r²SCAN gives La$_3$Cu$_2$Zn$_7$ (C2/m) a smallest interatomic separation of 2.547 Å. r²SCAN predicts that HfTi$_2$Al$_4$ (101) (I4/mmm) (4.1-Å-thick slab) (remark: doubtful) has a smallest interatomic separation of 2.580 Å. r²SCAN predicts that Sc$_2$In$_3$GaN$_6$ (C2/m) has a smallest interatomic separation of 2.139 Å. r²SCAN gives monoclinic NiCo2Se4 (C2/m) a smallest interatomic separation of 2.336 Å. GGA-PBEsol gives Hf$_6$CN$_5$ (C2/m) a smallest interatomic separation of 2.228 Å. HSE predicts that KTaO$_3$ (C2/c) has a smallest interatomic separation of 1.790 Å. GGA-PBEsol predicts that CrRu$_2$ (C2/m) has a smallest interatomic separation of 2.549 Å. r²SCAN predicts that NiCu$_2$Sn$_4$ (C2/m) has a smallest interatomic separation of 2.537 Å. r²SCAN gives YbH$_2$O$_2$Cl (P2$_1$/m) a smallest interatomic separation of 0.969 Å. GGA-PBEsol predicts that Au$_2$Ga$_5$ (C2/c) has a smallest interatomic separation of 2.556 Å. HSE predicts that Hg$_3$ZrSe$_2$Br$_6$ (P2$_1$/c) has a smallest interatomic separation of 2.522 Å. GGA-PBEsol gives Ti2Ta2Nb2C3 (C2/m) a smallest interatomic separation of 2.114 Å. r²SCAN predicts that TiMoSi$_4$ (C2/m) has a smallest interatomic separation of 2.386 Å. r²SCAN gives Sc5SbSe5 (C2/m) a smallest interatomic separation of 2.684 Å. HSE gives ordered AgGaS$_{0.5}$Se$_{1.5}$ (C2) a smallest interatomic separation of 2.308 Å. GGA-PBEsol predicts that CaLaAgTe$_3$ (P2$_1$/m) has a smallest interatomic separation of 2.801 Å.